Relaxed structures from a DFT study of an adatom of Sn on free-standing monolayer 1T-SnSe2

They can include metastable forms and reference structures, such as a clean host or a free molecule. Learned potentials proposed many of the starting structures, and made any amorphous part.

A slab (Se72Sn37, charge -2), relaxed in r2SCAN+rVV10:
109
Lattice="22.8928 0 0 -11.4464 19.8258 0 0 0 19" pbc="T T F"
Se 3.816 4.384 7.347
Se 7.635 4.401 7.35
Se -1.893 7.72 7.342
Se 1.891 7.716 7.33
Se 5.741 7.716 7.34
Se 17.155 7.718 7.341
Se -0.004 10.998 7.341
Se -1.925 14.327 7.347
Se 1.924 1.103 7.405
Se 5.708 1.104 7.367
Se 9.557 1.106 7.357
Se 13.348 1.102 7.371
Se 17.197 1.098 7.42
Se -0.007 4.405 7.362
Se 11.448 4.384 7.35
Se 15.268 4.402 7.358
Se 19.086 4.39 7.365
Se 9.525 7.718 7.353
Se 13.37 7.719 7.351
Se -3.815 11.018 7.35
Se 3.81 11.023 7.354
Se 7.634 11.001 7.392
Se 11.444 11.025 7.405
Se 15.265 11.01 7.365
Se 9.552 14.225 7.435
Se -5.715 14.322 7.371
Se 1.925 14.319 7.364
Se -7.637 17.625 7.417
Se -3.818 17.606 7.363
Se 0.004 17.622 7.364
Se 3.83 17.603 7.418
Se 11.536 17.663 7.438
Se 20.962 1.094 7.463
Se 5.716 14.341 7.453
Se 13.322 14.337 7.455
Se 7.543 17.679 7.462
Sn 9.549 16.519 8.709
Sn 7.638 0.003 8.946
Sn 11.448 0.001 8.946
Sn 1.921 3.331 8.944
Sn 5.731 3.306 8.936
Sn 9.543 3.302 8.931
Sn 13.354 3.304 8.941
Sn -3.814 6.615 8.925
Sn 0.004 6.614 8.919
Sn 3.815 6.609 8.916
Sn 7.634 6.601 8.928
Sn 11.448 6.602 8.933
Sn 15.267 6.609 8.927
Sn -5.72 9.91 8.928
Sn -1.907 9.912 8.92
Sn 1.905 9.907 8.916
Sn 5.707 9.888 8.933
Sn 13.371 9.891 8.948
Sn -3.811 13.215 8.933
Sn -0.005 13.213 8.927
Sn -1.905 16.516 8.935
Sn 3.838 0.011 8.981
Sn 15.249 0.008 8.987
Sn 0.037 0.059 9.047
Sn -1.905 3.33 8.974
Sn 17.164 3.328 8.954
Sn 9.539 9.889 8.964
Sn -7.614 13.207 8.979
Sn 3.795 13.201 8.966
Sn 7.599 13.158 9.035
Sn 11.475 13.164 9.048
Sn -5.695 16.517 8.959
Sn 1.885 16.515 8.953
Sn 19.052 0.053 9.071
Sn -9.477 16.523 9.052
Sn 5.666 16.518 9.065
Se 3.836 2.221 10.531
Se 7.644 2.227 10.516
Se 11.441 2.207 10.514
Se 15.249 2.236 10.541
Se -1.887 5.532 10.524
Se 1.908 5.526 10.508
Se 5.74 5.502 10.505
Se 9.525 5.489 10.508
Se 13.374 5.502 10.511
Se 17.151 5.526 10.516
Se -3.808 8.829 10.504
Se -0.001 8.811 10.496
Se 3.803 8.805 10.503
Se 7.626 8.785 10.518
Se 11.451 8.801 10.528
Se 15.278 8.788 10.512
Se -5.684 12.093 10.53
Se -1.92 12.1 10.506
Se 1.902 12.087 10.52
Se -3.786 15.413 10.521
Se -0.02 15.426 10.52
Se -5.711 18.725 10.542
Se -1.888 18.713 10.52
Se 1.874 18.719 10.543
Se 0.047 2.3 10.566
Se 19.039 2.282 10.572
Se 5.663 12.027 10.553
Se 13.378 12.031 10.568
Se 9.553 12.072 10.591
Se -7.545 15.439 10.574
Se 3.73 15.409 10.566
Se -9.493 18.734 10.603
Se 5.718 18.729 10.62
Se 7.232 15.181 10.831
Se 11.833 15.195 10.808
Se 9.543 19.188 10.836
Sn 9.508 16.534 11.67

A slab (Se72Sn37, charge -2, net moment 2 μB), relaxed in r2SCAN+rVV10:
109
Lattice="22.8928 0 0 -11.4464 19.8258 0 0 0 19" pbc="T T F"
Se 9.542 1.107 7.34
Se 3.811 4.399 7.344
Se 7.64 4.402 7.339
Se 11.445 4.403 7.34
Se 15.274 4.4 7.344
Se -1.905 7.716 7.334
Se 1.911 7.709 7.326
Se 5.729 7.719 7.341
Se 13.357 7.72 7.344
Se 17.173 7.71 7.33
Se -3.807 11.011 7.335
Se -0.003 11.011 7.332
Se -1.905 14.319 7.327
Se -3.822 17.619 7.345
Se 0.013 17.62 7.342
Se 1.905 1.097 7.407
Se 5.72 1.097 7.355
Se 13.364 1.098 7.352
Se 17.181 1.098 7.404
Se -0.002 4.399 7.358
Se 19.086 4.4 7.358
Se 9.543 7.717 7.352
Se 3.821 11.021 7.352
Se 7.636 11.022 7.401
Se 11.45 11.023 7.405
Se 15.263 11.022 7.358
Se 9.543 14.227 7.448
Se -5.728 14.317 7.359
Se 1.918 14.317 7.352
Se 5.743 14.328 7.45
Se -7.634 17.619 7.408
Se 3.827 17.62 7.401
Se 7.556 17.67 7.448
Se 20.989 1.084 7.456
Se 13.342 14.328 7.457
Se 11.53 17.669 7.452
Sn 9.542 16.522 8.72
Sn 7.639 0.003 8.928
Sn 11.447 0.003 8.926
Sn 1.921 3.33 8.943
Sn 5.731 3.306 8.927
Sn 9.543 3.304 8.917
Sn 13.353 3.306 8.927
Sn 17.163 3.33 8.942
Sn -3.813 6.614 8.916
Sn 0.005 6.614 8.915
Sn 3.816 6.611 8.913
Sn 7.635 6.604 8.925
Sn 11.45 6.604 8.926
Sn 15.269 6.61 8.916
Sn -5.715 9.909 8.917
Sn -1.904 9.913 8.908
Sn 1.907 9.909 8.911
Sn 5.71 9.892 8.937
Sn 13.375 9.891 8.943
Sn -3.807 13.215 8.916
Sn -0.002 13.215 8.912
Sn -5.692 16.517 8.944
Sn -1.904 16.518 8.914
Sn 1.884 16.517 8.937
Sn 3.838 0.011 8.974
Sn 15.247 0.011 8.97
Sn -1.904 3.328 8.97
Sn 9.542 9.891 8.969
Sn -7.607 13.205 8.971
Sn 3.799 13.205 8.962
Sn 7.602 13.162 9.047
Sn 5.663 16.521 9.047
Sn 0.035 0.055 9.055
Sn 19.05 0.055 9.052
Sn 11.482 13.163 9.053
Sn -9.472 16.521 9.056
Se 3.834 2.226 10.527
Se 7.65 2.212 10.501
Se 11.436 2.211 10.5
Se 15.251 2.224 10.525
Se -1.904 5.539 10.518
Se 1.922 5.529 10.503
Se 5.724 5.51 10.499
Se 9.542 5.491 10.499
Se 13.36 5.509 10.501
Se 17.163 5.528 10.505
Se -3.802 8.817 10.492
Se -0.005 8.818 10.49
Se 3.806 8.793 10.5
Se 7.622 8.789 10.522
Se 11.461 8.788 10.525
Se 15.279 8.792 10.505
Se -5.692 12.1 10.519
Se -1.903 12.105 10.491
Se 1.885 12.1 10.513
Se -3.787 15.418 10.504
Se -0.019 15.418 10.501
Se -5.692 18.726 10.528
Se -1.903 18.721 10.5
Se 1.886 18.725 10.523
Se 0.053 2.285 10.564
Se 19.03 2.284 10.563
Se 5.681 12.032 10.557
Se 13.402 12.032 10.564
Se 9.541 12.081 10.6
Se -7.532 15.422 10.565
Se 3.724 15.422 10.558
Se -9.505 18.741 10.605
Se 5.697 18.74 10.6
Se 7.233 15.188 10.821
Se 11.849 15.189 10.828
Se 9.542 19.186 10.827
Sn 9.54 16.521 11.674

A slab (Se72Sn37, charge -2), relaxed in r2SCAN+rVV10:
109
Lattice="22.8928 0 0 -11.4464 19.8258 0 0 0 19" pbc="T T F"
Se 7.492 17.709 7.106
Se 11.59 17.721 7.117
Se 1.939 1.125 7.228
Se 5.753 1.098 7.238
Se 13.333 1.098 7.237
Se 17.133 1.124 7.225
Se 9.543 7.676 7.249
Se 7.611 10.989 7.246
Se 11.466 10.987 7.243
Se 9.532 14.124 7.16
Se -7.572 17.638 7.218
Se 3.757 17.642 7.218
Se 9.537 1.099 7.251
Se 20.996 1.063 7.273
Se 0 4.411 7.27
Se 3.811 4.425 7.262
Se 7.641 4.412 7.254
Se 11.438 4.415 7.254
Se 15.268 4.421 7.26
Se 19.079 4.415 7.269
Se -1.91 7.704 7.286
Se 1.909 7.693 7.28
Se 5.711 7.697 7.267
Se 13.362 7.696 7.265
Se 17.177 7.692 7.278
Se -3.8 11.012 7.281
Se -0.012 11.015 7.283
Se 3.812 11.022 7.274
Se 15.268 11.025 7.27
Se -5.72 14.298 7.265
Se -1.903 14.296 7.272
Se 1.9 14.299 7.267
Se 5.747 14.293 7.291
Se 13.343 14.297 7.289
Se -3.807 17.624 7.255
Se -0.006 17.62 7.254
Sn 9.536 16.54 8.437
Sn 0.071 0.017 8.784
Sn 3.855 0.017 8.809
Sn 7.642 -0.001 8.832
Sn 11.437 -0.002 8.832
Sn 15.224 0.016 8.807
Sn 19.008 0.013 8.78
Sn 1.916 3.311 8.84
Sn 5.73 3.308 8.836
Sn 9.539 3.303 8.835
Sn 13.349 3.308 8.835
Sn 17.163 3.31 8.837
Sn 7.629 6.602 8.84
Sn 11.45 6.602 8.839
Sn 5.715 9.9 8.847
Sn 9.539 9.876 8.828
Sn 13.363 9.9 8.843
Sn 7.643 13.15 8.815
Sn 11.435 13.151 8.811
Sn -5.703 16.518 8.832
Sn -1.907 16.518 8.846
Sn 1.889 16.517 8.833
Sn -9.477 16.571 8.777
Sn 5.663 16.572 8.775
Sn 20.985 3.291 8.86
Sn -0.001 6.598 8.859
Sn 3.816 6.605 8.852
Sn 15.263 6.605 8.85
Sn 19.08 6.599 8.858
Sn -5.72 9.908 8.857
Sn -1.907 9.907 8.864
Sn 1.907 9.909 8.859
Sn -7.619 13.213 8.855
Sn -3.812 13.213 8.854
Sn -0.001 13.213 8.855
Sn 3.807 13.215 8.86
Se 0.031 2.165 10.417
Se 3.827 2.19 10.411
Se 7.645 2.193 10.412
Se 11.432 2.197 10.413
Se 15.252 2.187 10.408
Se 19.046 2.171 10.415
Se -1.911 5.507 10.441
Se 1.917 5.501 10.431
Se 5.724 5.518 10.425
Se 9.542 5.506 10.413
Se 13.347 5.519 10.424
Se 17.167 5.502 10.429
Se -3.807 8.794 10.44
Se -0.008 8.798 10.442
Se 3.828 8.797 10.436
Se 7.631 8.793 10.423
Se 11.45 8.79 10.42
Se 15.249 8.801 10.434
Se -5.724 12.128 10.439
Se -1.904 12.117 10.438
Se 1.903 12.128 10.442
Se 5.74 12.115 10.422
Se 9.533 12.114 10.412
Se 13.35 12.115 10.416
Se -7.614 15.425 10.406
Se -3.823 15.419 10.428
Se 0.007 15.415 10.428
Se 3.799 15.433 10.41
Se -5.71 18.736 10.405
Se -1.912 18.74 10.42
Se 1.903 18.737 10.404
Se -9.517 18.757 10.385
Se 5.689 18.757 10.383
Se 9.54 18.798 10.433
Se 7.527 15.364 10.469
Se 11.561 15.359 10.476
Sn 9.552 16.457 11.894

A slab (Se72Sn37, charge -2, net moment 4 μB), relaxed in r2SCAN+rVV10:
109
Lattice="22.8928 0 0 -11.4464 19.8258 0 0 0 19" pbc="T T F"
Se 5.786 1.134 7.03
Se 17.099 1.137 7.032
Se 1.888 1.085 7.141
Se 9.552 1.108 7.081
Se 13.338 1.109 7.082
Se 20.996 1.082 7.147
Se -0.003 4.404 7.128
Se 3.798 4.418 7.102
Se 7.647 4.419 7.077
Se 11.444 4.412 7.08
Se 15.242 4.419 7.08
Se 19.091 4.417 7.106
Se -1.907 7.708 7.134
Se 1.903 7.709 7.133
Se 5.714 7.719 7.12
Se 9.536 7.701 7.092
Se 13.353 7.701 7.093
Se 17.176 7.717 7.122
Se -3.817 11.022 7.143
Se 3.814 11.022 7.145
Se 7.615 11.024 7.126
Se 11.445 10.958 7.064
Se 15.274 11.022 7.126
Se -5.724 14.317 7.15
Se -1.915 14.315 7.144
Se 1.913 14.317 7.146
Se -3.814 17.602 7.116
Se 0 17.61 7.125
Se 3.812 17.602 7.121
Se -0.001 11.015 7.155
Se 5.72 14.319 7.153
Se 9.528 14.343 7.163
Se 13.36 14.344 7.164
Se -7.654 17.609 7.157
Se 7.65 17.615 7.163
Se 11.445 17.617 7.26
Sn 3.944 0.075 8.564
Sn 18.938 0.079 8.565
Sn 11.445 13.087 8.605
Sn 7.673 0.002 8.668
Sn 11.444 0.005 8.687
Sn 15.214 0.002 8.672
Sn -1.918 3.33 8.707
Sn 1.915 3.329 8.702
Sn 5.745 3.342 8.66
Sn 9.544 3.31 8.662
Sn 13.344 3.311 8.663
Sn 17.143 3.344 8.665
Sn -3.819 6.617 8.705
Sn -0.002 6.619 8.715
Sn 3.816 6.617 8.703
Sn 7.631 6.608 8.686
Sn 11.444 6.603 8.672
Sn 15.258 6.608 8.689
Sn -5.717 9.905 8.715
Sn -1.909 9.911 8.729
Sn 1.906 9.911 8.73
Sn 5.714 9.906 8.716
Sn 9.517 9.88 8.688
Sn 13.372 9.88 8.688
Sn -7.615 13.197 8.731
Sn -3.806 13.211 8.729
Sn -0.001 13.217 8.734
Sn 3.803 13.212 8.733
Sn 7.612 13.197 8.732
Sn -5.696 16.516 8.723
Sn -1.899 16.518 8.714
Sn 1.896 16.519 8.717
Sn 5.693 16.516 8.728
Sn 0 0.041 8.751
Sn -9.5 16.497 8.771
Sn 9.499 16.497 8.77
Se 3.836 2.18 10.233
Se 7.635 2.207 10.235
Se 15.252 2.208 10.238
Se 19.053 2.179 10.237
Se -5.73 18.761 10.243
Se 5.729 18.763 10.247
Se -0.001 2.234 10.309
Se 11.443 2.221 10.254
Se -1.915 5.506 10.294
Se 1.912 5.505 10.291
Se 5.723 5.517 10.275
Se 9.547 5.499 10.255
Se 13.34 5.5 10.257
Se 17.167 5.517 10.279
Se -3.827 8.8 10.302
Se -0.001 8.809 10.309
Se 3.824 8.799 10.301
Se 7.617 8.797 10.288
Se 11.445 8.802 10.256
Se 15.272 8.798 10.288
Se -5.721 12.108 10.309
Se -1.908 12.112 10.315
Se 1.904 12.111 10.317
Se 5.719 12.108 10.311
Se 9.56 12.101 10.266
Se 13.331 12.1 10.266
Se -7.596 15.405 10.332
Se -3.809 15.425 10.307
Se -0.002 15.436 10.308
Se 3.806 15.426 10.311
Se 7.596 15.407 10.335
Se -1.9 18.724 10.281
Se 1.895 18.724 10.284
Se 11.446 15.416 10.428
Se -9.53 18.733 10.409
Se 9.529 18.734 10.411
Sn 11.443 17.645 11.97
